According to r²SCAN, a Ga atom (bonded to 4 O; 3.48 Å from the defect) at an O vacancy holding one H (charge +1; as H on metal; the missing O was bonded to 2 In and 1 Ga; nearest metals Ga at 2.0 Å, In at 2.1 Å, In at 2.7 Å, Ga at 3.0 Å and Zn at 3.3 Å) in a-InGaZnO₄ at a low density of 5.53 g/cm³ (remark: such values missed their lab check; a learned potential made the glass) has a nuclear quadrupole coupling constant C_Q of ⁷¹Ga of 21.9 MHz and an EFG asymmetry parameter η of 0.73.
According to HSE06 on r²SCAN geometries, a Ga atom (bonded to 4 O; 3.76 Å from the defect) at an O vacancy holding one H (charge -1; as H on metal; the missing O was bonded to 2 Ga and 1 Zn; nearest metals Ga at 1.8 Å, Zn at 2.0 Å, Ga at 2.4 Å, Zn at 2.5 Å and Zn at 3.1 Å) in amorphous InGaZnO_x (In/Ga/Zn molar ratio 1/3/6) (remark: such values missed their lab check; a learned potential made the glass; it may ionize in a larger cell; metals trap two of the electrons, and in HSE06 such forms are almost never as stable as charge +1) has a nuclear quadrupole coupling constant C_Q of ⁷¹Ga of -31.3 MHz.
At the r²SCAN with semicore states level, a Ga atom (bonded to 4 O at 1.82 to 1.89 Å) in amorphous InGaZnO_x (In/Ga/Zn molar ratio 2/2/1) (quenched structure 5, no defects) (remark: such values missed their lab check; a learned potential made the glass) shows a nuclear quadrupole coupling constant C_Q of ⁷¹Ga of 16.5 MHz.
At the HSE06 on r²SCAN geometries level, a Ga atom (bonded to 5 O; 3.71 Å from the defect) at an O vacancy holding two H (charge 0; as two H on metals; the missing O was bonded to 3 Ga; nearest metals Ga at 2.0 Å, Ga at 2.0 Å, Ga at 2.5 Å, Ga at 3.2 Å and Ga at 3.6 Å) in amorphous In-Ga oxide (In:Ga = 1:5) (remark: such values missed their lab check; a learned potential made the glass) shows a nuclear quadrupole coupling constant C_Q of ⁷¹Ga of -22.9 MHz.
At the r²SCAN level, a Ga atom (bonded to 4 O; 2.84 Å from the defect) at interstitial H (charge -1; as H on metal; nearest metals In at 1.8 Å, In at 2.0 Å, Ga at 2.8 Å, In at 3.0 Å and Ga at 3.7 Å) in amorphous In-Ga mixed oxide with a molar In-to-Ga ratio of 3:1 (remark: such values missed their lab check; a learned potential made the glass; usually not the lowest form at this charge) shows a nuclear quadrupole coupling constant C_Q of ⁷¹Ga of 17.6 MHz and an EFG asymmetry parameter η of 0.59.
At the r²SCAN level, a Ga atom (neighbours O at 1.81, 1.82 and 1.90 Å; H at 1.61 Å; nearest metal Zn at 2.77 Å; 1.61 Å from the defect) at an O vacancy holding one H (charge +1; as H on metal; the missing O was bonded to 1 In, 2 Ga and 1 Zn; nearest metals Ga at 1.8 Å, Ga at 2.1 Å, In at 2.2 Å, Zn at 2.4 Å and Zn at 3.6 Å) in amorphous InGaZnO_x (In/Ga/Zn molar ratio 1/2/1) (remark: such values missed their lab check; a learned potential made the glass) shows a nuclear quadrupole coupling constant C_Q of ⁷¹Ga of -24.4 MHz and an EFG asymmetry parameter η of 0.77.
According to r²SCAN, a Ga atom (bonded to 5 O at 1.83 to 2.22 Å) in amorphous In-Ga mixed oxide with a molar In-to-Ga ratio of 1:1 (quenched structure 2, no defects) (remark: such values missed their lab check; a learned potential made the glass) has a nuclear quadrupole coupling constant C_Q of ⁷¹Ga of 15.1 MHz and an EFG asymmetry parameter η of 0.78.
According to r²SCAN with semicore states, a Ga atom (bonded to 4 O at 1.85 to 1.92 Å) (the lower in coupling of 2 such) in amorphous InGaZnO_x (In/Ga/Zn molar ratio 4/2/3) (quenched structure 2, no defects) (remark: such values missed their lab check; a learned potential made the glass) has a nuclear quadrupole coupling constant C_Q of ⁷¹Ga of -23.2 MHz.
According to HSE06 on r²SCAN geometries, a Ga atom (bonded to 4 O; 3.46 Å from the defect) at an O vacancy (charge 0; the missing O was bonded to 3 Ga; nearest metals Ga at 1.4 Å, Ga at 1.7 Å, Ga at 2.1 Å, Ga at 3.5 Å and Ga at 3.5 Å) in amorphous InGaZnO_x (In/Ga/Zn molar ratio 1/3/2) (remark: such values missed their lab check; a learned potential made the glass) has a nuclear quadrupole coupling constant C_Q of ⁷¹Ga of -15.5 MHz.
At the r²SCAN level, a Ga atom (bonded to 4 O at 1.78 to 1.85 Å) in amorphous Ga-Zn oxide (Ga:Zn = 1:1) (defect-free, quenched sample 1) (remark: such values missed their lab check; a learned potential made the glass) shows a nuclear quadrupole coupling constant C_Q of ⁷¹Ga of -15.4 MHz and an EFG asymmetry parameter η of 0.79.
According to r²SCAN, a Ga atom (bonded to 5 O; to 4 O without the defect; 3.81 Å from the defect) at an O vacancy holding one H (charge -1; as H on metal; the missing O was bonded to 3 Ga; nearest metals Ga at 1.7 Å, Ga at 1.9 Å, Ga at 2.3 Å, Ga at 3.4 Å and Ga at 3.6 Å) in amorphous Ga₂O₃ (a-Ga₂O₃) (remark: such values missed their lab check; a learned potential made the glass; metals trap two of the electrons, and in HSE06 such forms are almost never as stable as charge +1) has a nuclear quadrupole coupling constant C_Q of ⁷¹Ga of 10.2 MHz and an EFG asymmetry parameter η of 0.50.
According to r²SCAN, a Ga atom (with a share of the trapped electrons; neighbours O at 1.88, 1.94 and 2.00 Å; nearest metal Zn at 2.42 Å; 4.23 Å from the defect) at interstitial H (charge -1; as a hydroxyl; nearest metals Zn at 2.4 Å, Zn at 2.4 Å, Zn at 2.5 Å, In at 2.8 Å and In at 2.9 Å) in amorphous InGaZnO_x (In/Ga/Zn molar ratio 3/1/2) (remark: such values missed their lab check; a learned potential made the glass; metals trap two of the electrons, and in HSE06 such forms are almost never as stable as charge +1) has a nuclear quadrupole coupling constant C_Q of ⁷¹Ga of -28.3 MHz and an EFG asymmetry parameter η of 0.61.
At the HSE06 on r²SCAN geometries level, a Ga atom (bonded to 4 O at 1.84 to 1.87 Å) in amorphous Ga-Zn oxide (Ga:Zn = 1:2) (defect-free, quenched sample 1) (remark: such values missed their lab check; a learned potential made the glass) shows a nuclear quadrupole coupling constant C_Q of ⁷¹Ga of 9.0 MHz.
At the HSE06 on r²SCAN geometries level, a Ga atom (bonded to 5 O; 3.61 Å from the defect) at an O vacancy (charge 0; the missing O was bonded to 1 In, 1 Ga and 1 Zn; nearest metals Ga at 1.6 Å, Zn at 1.6 Å, In at 2.0 Å, In at 3.5 Å and Ga at 3.6 Å) in amorphous InGaZnO_x (In/Ga/Zn molar ratio 2/1/2) (remark: such values missed their lab check; a learned potential made the glass) shows a nuclear quadrupole coupling constant C_Q of ⁷¹Ga of 13.2 MHz.
At the HSE06 on r²SCAN geometries level, a Ga atom (bonded to 4 O; 3.41 Å from the defect) at interstitial H (charge -1; as a hydroxyl; nearest metals Ga at 2.5 Å, Zn at 2.7 Å, In at 2.8 Å, Ga at 3.4 Å and Zn at 3.6 Å) in amorphous In-Ga-Zn oxide (In:Ga:Zn = 1:1:4) (remark: such values missed their lab check; a learned potential made the glass; metals trap two of the electrons, and in HSE06 such forms are almost never as stable as charge +1; includes a lasting rearrangement of the glass) shows a nuclear quadrupole coupling constant C_Q of ⁷¹Ga of 16.8 MHz.
According to r²SCAN, a Ga atom (neighbours O at 1.84, 1.87 and 1.88 Å; H at 1.56 Å; nearest metal Zn at 2.94 Å; 1.56 Å from the defect) at interstitial H (charge -1; as H on metal; nearest metals Ga at 1.6 Å, Ga at 2.4 Å, In at 2.4 Å, Zn at 2.5 Å and Zn at 3.2 Å) in amorphous In-Ga-Zn oxide (In:Ga:Zn = 1:1:2) (remark: such values missed their lab check; a learned potential made the glass; usually not the lowest form at this charge) has a nuclear quadrupole coupling constant C_Q of ⁷¹Ga of -19.6 MHz and an EFG asymmetry parameter η of 0.52.
At the r²SCAN level, a Ga atom (bonded to 4 O; 3.39 Å from the defect) at interstitial H (charge -1; as H on metal; nearest metals Ga at 1.7 Å, Ga at 2.0 Å, Ga at 2.5 Å, Zn at 2.9 Å and Ga at 3.1 Å) in amorphous Ga-Zn mixed oxide with a molar Ga-to-Zn ratio of 5:1 (remark: such values missed their lab check; a learned potential made the glass; usually not the lowest form at this charge) shows a nuclear quadrupole coupling constant C_Q of ⁷¹Ga of -15.9 MHz and an EFG asymmetry parameter η of 0.67.
At the HSE06 on r²SCAN geometries level, a Ga atom (bonded to 4 O at 1.83 to 1.88 Å) in amorphous InGaZnO_x (In/Ga/Zn molar ratio 10/1/1) (quenched structure 4, no defects) (remark: such values missed their lab check; a learned potential made the glass) shows a nuclear quadrupole coupling constant C_Q of ⁷¹Ga of -10.1 MHz.
According to r²SCAN, a Ga atom (bonded to 5 O; to 4 O without the defect; 3.98 Å from the defect) at interstitial H (charge -1; as H on metal; nearest metals Ga at 1.6 Å, Ga at 2.5 Å, In at 2.7 Å, Ga at 2.9 Å and Ga at 3.4 Å) in amorphous InGaZnO_x (In/Ga/Zn molar ratio 1/4/1) (remark: such values missed their lab check; a learned potential made the glass; usually not the lowest form at this charge) has a nuclear quadrupole coupling constant C_Q of ⁷¹Ga of -19.8 MHz and an EFG asymmetry parameter η of 0.48.
At the HSE06 on r²SCAN geometries level, a Ga atom (bonded to 4 O; 2.96 Å from the defect) at an O vacancy holding one H (charge +1; as H on metal; the missing O was bonded to 3 Ga; nearest metals Ga at 1.9 Å, Ga at 2.4 Å, Ga at 2.6 Å, Ga at 3.0 Å and Zn at 3.3 Å) in amorphous Ga-Zn oxide (Ga:Zn = 2:1) (remark: such values missed their lab check; a learned potential made the glass; includes a lasting rearrangement of the glass) shows a nuclear quadrupole coupling constant C_Q of ⁷¹Ga of 20.7 MHz.
At the r²SCAN level, a Ga atom (bonded to 4 O; to 5 O without the defect; 2.36 Å from the defect) at an O vacancy (charge +2; the missing O was bonded to 2 In, 1 Ga and 1 Zn; nearest metals Zn at 2.2 Å, Ga at 2.4 Å, In at 2.4 Å, In at 2.6 Å and Zn at 3.5 Å) in amorphous InGaZnO_x (In/Ga/Zn molar ratio 2/1/1) (remark: such values missed their lab check; a learned potential made the glass) shows a nuclear quadrupole coupling constant C_Q of ⁷¹Ga of 19.0 MHz and an EFG asymmetry parameter η of 0.24.
According to r²SCAN, a Ga atom (bonded to 4 O; 3.60 Å from the defect) at an O vacancy holding one H (charge +1; as H on metal; the missing O was bonded to 1 In and 2 Ga; nearest metals Ga at 1.7 Å, In at 2.0 Å, Ga at 2.8 Å, Ga at 2.9 Å and Ga at 3.3 Å) in amorphous In-Ga-Zn oxide (In:Ga:Zn = 2:3:1) (remark: such values missed their lab check; a learned potential made the glass) has a nuclear quadrupole coupling constant C_Q of ⁷¹Ga of 21.6 MHz and an EFG asymmetry parameter η of 0.69.
According to HSE06 on r²SCAN geometries, a Ga atom (bonded to 4 O at 1.80 to 1.86 Å) in amorphous Ga-Zn mixed oxide with a molar Ga-to-Zn ratio of 1:5 (quenched structure 1, no defects) (remark: such values missed their lab check; a learned potential made the glass) has a nuclear quadrupole coupling constant C_Q of ⁷¹Ga of 18.6 MHz.